Computed values

formula & symmetry & system & method & remark & result \\
\hline
β-Si3N4(0001) with 6.0 NH2 and 6.0 NH per nm² & - & band of the N-C stretch of CH2 bonded to C and N (mixed with the N-C stretch of CH3 bonded to N; the higher in wavenumber of 2 such; 3 modes per cell) at the reacting site after the step N-H* + Hf(NEtMe)4 → N-Hf(NEtMe)3* + HNEtMe, 1.5 nm² cell & PBEsol & not checked against measurements; the product may have lower forms; rough, from few k-points & total in-plane IR intensity per cell (both components added) 180 km/mol \\
amorphous In-Zn oxide (In:Zn = 1:3) & - & O atom (bonded to 2 In and 2 Zn; 3.88 Å from the defect) at an O vacancy holding one H (charge -1; as H on metal; the missing O was bonded to 1 In and 3 Zn; nearest metals In at 1.7 Å, Zn at 1.9 Å, Zn at 2.0 Å, Zn at 2.2 Å and Zn at 3.1 Å) & r²SCAN & not checked against measurements; a learned potential made the glass; it may ionize in a larger cell; metals trap two of the electrons, and in HSE06 such forms are almost never as stable as charge +1; without the cell's charged background, about 0.2 eV higher per unit of positive charge; with the core hole its sign may differ & O 1s binding energy shift in the initial-state approximation, relative to the O mean in the pristine film -0.17 eV; O 1s BE shift (initial state only, same atom, defective minus pristine) -0.14 eV \\
aqueous cleavage of the Si-O bond of Si(OH)3-OC(O)CH3 (a cluster model of deposited SiO2) by water (helped by H3PO4) & - & microsolvated by 3 extra waters, 1 mol/L etchant, associative route & ωB97M-V/SMD//B3LYP-D4 & this method missed its lab check & largest free energy barrier at 25 °C measured from the reactants or any preceding minimum 51.7 kJ mol⁻¹; log10 of the reaction rate per bond in 1/s from the Eyring equation at 25 °C with 1 M etchant 3.7; log_10 of the second-order transition-state theory rate constant per bond in M⁻¹ s⁻¹ (25 °C, dilute limit) 3.7 \\
reaction CHCHCCHCHCHO* + O* → CHCHCCHCHCO* + OH* on the Rh(100) surface & - & - & harmonic transition-state theory on optB88-vdW//rev-vdW-DF2 & the same calculation in rev-vdW-DF2 missed its lab check on barriers & common logarithm of the rate constant of the forward reaction in s⁻¹ per site, at 200 °C and unit coverages 1.9; common logarithm of the rate constant of the forward reaction in s⁻¹ per site, at 300 °C and unit coverages 3.8; common logarithm of the rate constant of the forward reaction in s⁻¹ per site, at 400 °C and unit coverages 5.2; common logarithm of the rate constant of the back reaction in s⁻¹ per site, at 300 °C and unit coverages -0.1 \\
non-crystalline In-Zn oxide of metal composition In:Zn = 1:5 & - & Zn atom (neighbours O at 1.92, 1.96 and 1.97 Å; nearest metal Zn at 2.91 Å; 4.09 Å from the defect) at an O vacancy holding one H (charge 0; as H on metal; the missing O was bonded to 1 In and 3 Zn; nearest metals Zn at 1.9 Å, Zn at 2.2 Å, Zn at 2.2 Å, In at 2.7 Å and Zn at 3.1 Å) & LAK on r2SCAN geometries & not checked against measurements; a learned potential made the glass; it may ionize in a larger cell; the isotropic part lacks core polarization; this form is never the stable one in HSE06 & ⁶⁷Zn isotropic hf coupling 155 MHz; smallest-magnitude ⁶⁷Zn A-tensor principal component 146 MHz; ⁶⁷Zn HFC tensor principal value of intermediate magnitude 149 MHz; principal ⁶⁷Zn HFCC (largest in magnitude) 171 MHz \\
gaseous Pb(OH)4 & - & name: tetrahydroxolead & binary-encounter-Bethe (BEB) theory on G0W0 levels//ωB97X-D3(BJ) & not checked against measurements; too low, as an outer core shell is left out & total electron impact ionisation cross-section at 100 eV 11.5 Å²; total electron impact ionisation cross-section at 200 eV 9.67 Å²; total electron impact ionisation cross-section at 500 eV 5.94 Å²; total electron impact ionisation cross-section at 1000 eV 3.67 Å² \\
cubic yttrium oxide & Ia-3 & silicon–silicon defect pair (Si_{Y}–Si_{Y}), charge +1, spin 1/2, on the Y site with 6 O at a mean 2.28 Å and the Y site with 6 O at a mean 2.28 Å, about C1 symmetry, nucleus: O with 4 Y at 2.20 to 2.33 Å, 3.99 Å from the atom with the most spin & HSE06 & this charge is never the stable one & ¹⁷O isotropic hyperfine coupling constant -13.6 MHz; ¹⁷O anisotropic hfi parameter (A∥ − a)/2 -2.50 MHz; oxygen-17 quadrupole coupling constant (QCC) -0.72 MHz; quadrupole asymmetry parameter 0.43; ∫(ρ↑ − ρ↓) dV over the atom's Voronoi cell 0.056 electrons; atomic s spin population ρs (PAW sphere) 0.002 electrons \\
amorphous Ga-Zn oxide (Ga:Zn = 2:1) & - & Ga atom (bonded to 4 O; 3.83 Å from the defect) at interstitial H (charge -1; as a hydroxyl; nearest metals Ga at 2.4 Å, Zn at 2.5 Å, Zn at 2.6 Å, Zn at 2.6 Å and Ga at 2.7 Å) & r²SCAN & not checked against measurements; a learned potential made the glass; metals trap two of the electrons; includes a lasting rearrangement of the glass; without the cell's charged background, about 0.2 eV higher per unit of positive charge; with the core hole its sign may differ & Ga 1s binding energy shift in the initial-state approximation, relative to the Ga mean in the pristine film 0.11 eV; Ga 1s BE shift (initial state only, same atom, defective minus pristine) 0.15 eV \\
hafnon (hafnium silicate) & - & aluminum–phosphorus defect pair (Al_{Si}–P_{Si}), lowest-energy configuration for each charge state & HSE06 & the supercell may bias an open shell's anisotropy; not checked against measurements & slope of defect formation energy vs. (001) biaxial tensile strain, charge state +1, Fermi level at VBM -52 meV/%; dE_f/dε for uniaxial stress ∥ [100] (ε > 0 in tension, q = +1, EF = E_VBM, min. over orientations) -58 meV/%; upper limit over orientations of the formation energy vs. tensile strain slope, uniaxial stress along [100], charge +1, Fermi energy at the valence band edge 9 meV/% \\
reaction CH3* → CH2* + H* on Si-terminated NiSi2(111) precovered with 5.2 CH3 per nm² & - & surface cell area 1.15 nm² & harmonic transition-state theory on r2SCAN+rVV10//rev-vdW-DF2 & the same calculation in rev-vdW-DF2 missed its lab check on clean surfaces' barriers & log10 k_fwd (s⁻¹) at 200 °C -3.6; log10 k_fwd (s⁻¹) at 300 °C -0.8; log10 k_fwd (s⁻¹) at 400 °C 1.2; common logarithm of the rate constant of the back reaction in s⁻¹ per site, at 300 °C and unit coverages 5.8 \\
gas-phase dissociation Co(CO)2(NO)(py)⁺ → Co(CO)(NO)(py)⁺ + CO & - & py: pyridine & ωB97M-V//ωB97X-D3(BJ) & not checked against measurements; far from the other functionals; spin-contaminated & dissociation energy at 0 K 0.84 eV \\
reaction SiF3(CH2CH3) + H2O → CH3(CH3) + SiF3(OH) in aqueous solution & - & undissociated solutes at 1 mol L⁻¹ in pure water, no explicit solvent molecules & LC-ωPBE-D3(BJ)/SMD//B3LYP-D4 & checked against only a few measurements & reaction Gibbs energy ΔrG at 25 °C -84.1 kJ mol⁻¹ \\
amorphous multicomponent oxide with In, Ga and Zn cations in a mole ratio of 2:3:1 & - & O atom (bonded to 3 In and 1 Ga at 2.08 to 2.22 Å), quenched, defect-free, sample ID 7 & r2SCAN with semicore states & such values missed their lab check; a learned potential made the glass & ¹⁷O NMR quadrupolar coupling parameter C_Q -1.85 MHz \\
amorphous multicomponent oxide with In, Ga and Zn cations in a mole ratio of 1:4:1 & - & O atom (bonded to 1 In and 2 Ga at 1.97 to 2.07 Å), quenched, defect-free, sample ID 5 & LAK on r2SCAN geometries & such values missed their lab check; a learned potential made the glass & ¹⁷O NMR quadrupolar coupling parameter C_Q 3.00 MHz \\
rhombohedral lanthanum aluminate & - & hafnium–magnesium defect pair (Hf_{Al}–Mg_{Al}), charge 0, atom: O with 1 Mg at 1.95 Å, 1 Hf at 1.98 Å and 4 La at 2.40 to 3.11 Å, 1.9 Å from the defect & r²SCAN & - & QTAIM atomic charge of O in the ground state -1.39 e; shift in the QTAIM atomic charge of O from its value in the defect-free crystal 0.16 e \\
a-SiOₓ with x = 1.5 and one extra Ge atom & - & charge state +2, EF at midgap, averaged over the lowest-energy site of each cell & r2SCAN+rVV10 on r2SCAN geometries & not checked against measurements; the glass is a bond-switching model & solution energy referenced to bulk Ge 5.10 eV; solution energy relative to a free Ge atom 1.04 eV \\
amorphous multicomponent oxide with In, Ga and Zn cations in a mole ratio of 10:1:1 & - & O atom (bonded to 4 In; 3.81 Å from the defect) at interstitial H (charge -1; as H on metal; nearest metals In at 1.8 Å, In at 2.8 Å, Zn at 2.9 Å, Ga at 3.2 Å and In at 3.2 Å) & LAK on r2SCAN geometries & such values missed their lab check; a learned potential made the glass; usually not the lowest form at this charge; includes a lasting rearrangement of the glass & ¹⁷O NMR quadrupolar coupling parameter C_Q 1.66 MHz \\
monoclinic hafnium oxide & P2_1/c & sulfur–yttrium defect pair (S_{O}–Y_{Hf}), charge 0, spin 1/2, on the O site with 3 Hf at a mean 2.08 Å, about C1 symmetry, nucleus: S with 2 O at 2.35 to 2.56 Å, 3 Hf at 2.44 to 2.76 Å and 1 Y at 2.90 Å, part of the defect and with the most spin & HSE06 & this charge is never the stable one; the isotropic part lacks core polarization & isotropic ³³S hyperfine constant 30.0 MHz; anisotropic ³³S hyperfine parameter b (A∥ = a + 2b) 60.0 MHz \\
(0001)-oriented wurtzite Zn0.67Mg0.33O between short-circuited aluminum-terminated CoAl(001) electrodes & - & N = 8 cation planes, zigzag-chain ordering of the minority cation, CoAl (CsCl type) strained to the film, monodomain & r2SCAN+rVV10 & the same calculation in HSE06 missed its lab check; an interface reacted; sensitive to the k-mesh; carriers spilled into the film in r2SCAN+rVV10, so barriers and fields reflect a pinned band edge, not the interface & electron barrier Φe at the interface with negative bound polarization charge -0.42 eV; n-type Schottky barrier with polarisation pointing towards the interface -0.58 eV; hole injection barrier at the electrode from which the polarization points away 2.56 eV; hole barrier height for polarization directed toward the interface 2.73 eV \\
sapphire (alumina) & - & carbon–magnesium defect pair (C_{Al}–Mg_{Al}), lowest-energy configuration for each charge state & DD-r2SCAN & its two charges lie on unlike sites or axes; not checked against measurements & (0/+) charge transition level above the VBM 2.05 eV; ∂(ε(+1/0) − E_VBM)/∂P -8 meV/GPa; pressure coefficient of EC − ε(+1/0) 59 meV/GPa \\
tantalum carbide & Fm-3m & isolated 1.74 nm thick (110) slab, thickness of 11 atomic planes & PBEsol on rescaled r2SCAN geometries & this method missed its lab check on elements' work functions & WF 4.12 eV \\
amorphous multicomponent oxide with In, Ga and Zn cations in a mole ratio of 5:1:3 & - & In atom (bonded to 6 O; 3.92 Å from the defect) at interstitial H (charge +1; as a hydroxyl; nearest metals In at 2.5 Å, Ga at 2.5 Å, Zn at 2.9 Å, In at 2.9 Å and In at 3.1 Å) & r²SCAN & such values missed their lab check, which had only other elements; a learned potential made the glass; includes a lasting rearrangement of the glass & quadrupole coupling constant C_Q of ¹¹⁵In -352 MHz; η (EFG) 0.47 \\
zincblende aluminum antimonide & - & copper interstitial, net charge +1 e & r2SCAN + T-matrix & not checked against measurements; the defect's scattering is probably a little low; a charged defect's resonance can depend on the cell's size & lowest resonant phonon-scattering frequency, sharp or broad, from the scattering phase shifts 1.5 THz \\
beta-silicon carbide & - & carbon–nitrogen defect pair (C_{Si}–N_{C}), 3C polytype, charge +1, C3v symmetry & PBEsol at r2SCAN's lattice & - & mean C–C distance (defect C to 3 neighbours) 1.528 Å; average distance between the defect N atom and 3 neighboring Si atoms 1.792 Å \\